Calculated properties

Compound & Space group & Functional & Volume per atom [Å³ per atom] \\
\hline
cesium yttrium copper selenide CsYCuSe₃ & #63 & r2SCAN+rVV10 & 28.6 \\
Pb4S3I2 & R-3m & vdW-DF-cx & 30.6 \\
cesium nickel oxide Cs₂NiO₃ & #63 & r2SCAN+rVV10 & 18.4 \\
intermetallic ZrTiNi₆ & #194 & r²SCAN & 12.1 \\
sodium vanadium oxide Na₅V₃O₈ & #22 & r²SCAN & 10.6 \\
Mn₂GeO₄ (manganese orthogermanate) & #55 & r2SCAN+U & 10.3 \\
Cu2MnVS4 & Pm & r²SCAN & 16.6 \\
mercury cobalt tantalum oxide Hg₂CoTaO₆ & #148 & r²SCAN & 11.2 \\